At the DFT-r2SCAN level, Mg3ZnSe4 (space group Amm2) shows an enthalpy of formation of -1.3 eV atom⁻¹.
According to OFR2, AgBTeSe (space group I212121) has an atomic volume of 21 Å3/atom.